Simulation summary

formula & space group & system & functional & remark & result \\
\hline
MgNiO2 & R-3m & (11-20) slab, 6.0 Å slab & MACE-MPA-0 (machine-learned potential) & - & surface energy γ 1.92 J m-2 \\
AgAuPb8 & C222 & - & PBEsol & - & volume per atom 28.2 A^3/atom \\
Zr2SnGeO8 & I-42m & - & MACE-MPA-0+D3(BJ) (machine-learned potential) & - & E_form -2.70 eV atom⁻¹ \\
Nb2C & P-3m1 & (11-20) slab, 4.7 Å slab & PBE & - & E_vac − E_F 3.45 eV \\
Ni8SnGeSi6 & Amm2 & - & rSCAN & doubtful: it includes the strain energy of another functional's geometry & enthalpy of mixing ΔH_mix from the Pmm2 end members Ni4GeSi3 and Ni4SnSi3 4.462 meV atom⁻¹ \\
Cd3ZnSe4 & Pmm2 & - & PBEsol & - & volume per atom 26.6 A^3/atom \\
CoCu & P-3m1 & (10-10) surface, 4.4 Å film & RPBE & - & net magnetization 0.87 μB per atom \\
TaW3Mo & Fmm2 & (010) surface, 9.0 Å film & EAM (force field) & - & surface energy γ 2.37 J m-2 \\
InGaO3 & R32 & v_{Ga} (q = 0), pure-element reservoirs, 40-atom supercell & PBE & - & E_f 8.80 eV \\
GaAlO3 & - & Hg_{Ga} in a sheet, 1 out of 7 & PBEsol & - & total spin magnetic moment of the cell 1 Bohr magnetons; maximum spin magnetic moment on a single atom 0.132 Bohr magnetons \\
hexagonal close-packed Ni & - & (11-20) slab, 7.5 Å slab & PBEsol & - & DOS within ~0.2 eV of E_F 1.836 states/eV per atom; spin polarisation near the Fermi level -81.35 %; maximum spin magnetic moment on a single atom 0.808 Bohr magnetons \\
YAl5N6 & C2/m & - & MACE-MPA-0 (machine-learned potential) & - & K_0 221 GPa \\
Zn2SiGeP4 & I-4 & - & PET-OMat-S (machine-learned potential) & - & transverse sound velocity v_t of the polycrystalline aggregate 3.803 km/s; Debye characteristic temperature from elastic data 462.4 K \\
Zn2SiO4-II & - & Zn_{i} (q = 0), pure-element reservoirs, 28-atom supercell & PBE & - & E_f 4.14 eV \\
Cs4F2ICl & P4/m & Se_{Cl}, 1 out of 4 & RPBE & - & total spin magnetic moment of the cell 0.993 Bohr magnetons; maximum spin magnetic moment on a single atom 0.777 Bohr magnetons \\
Al5InAs6 & P31m & - & LDA & doubtful: it includes the strain energy of another functional's geometry & E_form -0.42 eV atom⁻¹ \\